First-principles data

Zn7Sb (P-6m2) by hybrid DFT (HSE06) -> formation energy from the elements 0.1 eV atom⁻¹
O₆P₂Pd (Pmna, orthorhombic) by hybrid DFT (HSE06) -> computed band-gap energy 4.0 eV